Calculated properties

In$_{2}$Al$_{5}$P$_{5}$As$_{2}$ (No. 160), neutral P$_\text{i}$ center, pure-element reservoirs, 42-atom supercell
functional: optB88-vdW
remark: doubtful: it includes the strain energy of another functional's geometry
formation enthalpy: 3.04 eV

Hf$_{3}$TaSb$_{4}$ (No. 146)
functional: r2SCAN+SOC
volume per atom: 21.4 Å^3/atom

Ba$_{5}$AuAg$_{4}$ (No. 123)
functional: DFT-r2SCAN
density of states N(E) averaged over approximately E$_{F}$ ± 0.2 eV: 0.861 states/eV per atom

(11$\bar{2}$0)-oriented Ag$_{3}$Al surface (No. 187), d$_{slab}$ = 4.3 Å
functional: HISS
computed band-gap energy: 0.00 eV

Li4SrBi2 (R-3m), (11-20) surface, 11.9 Å film
functional: DFT-HSE06
E$_{surf}$: 0.63 J m-2

(110)-oriented W$_{5}$Ag$_{2}$ surface (No. 12), d$_{slab}$ = 8.7 Å
functional: r2SCAN+SOC
work function φ: 4.58 eV

MnGeTe$_{3}$ (No. 148), 2D form, 1L
functional: HSE12
computed band-gap energy: 0.00 eV

CsCd$_{4}$PAs$_{2}$ (No. 123)
functional: DFT-HSE06
computed band-gap energy: 0.96 eV

ScPtZn (P-62m)
functional: WC
density of states N(E) averaged over approximately E$_{F}$ ± 0.4 eV: 0.687 states/eV per atom

Sc$_{2}$MnGe$_{2}$ (No. 127), Mo$_\text{Mn}$ center, on 1 of 6 sublattice sites
functional: DFT-PBEsol
remark: not the ground state
density of states N(E) averaged over approximately E$_{F}$ ± 0.4 eV: 0.752 states/eV per atom
spin polarization near the Fermi level: -18.72 %
total spin moment per cell: 11.53 Bohr magnetons
largest atomic spin magnetic moment: 2.746 Bohr magnetons

Al$_{2}$SbBi (No. 122)
functional: DFT-HSE06
a: 6.259 Å
c: 12.51 Å
theoretical density: 5.213 g/cm3
average nearest-neighbor distance ⟨d$_{NN}$⟩: 2.694 Å
closest atom–atom distance: 2.678 Å

ferrous selenate (No. 31)
functional: BEEF-vdW
remark: not the ground state
net spin moment: 0.67 μB per atom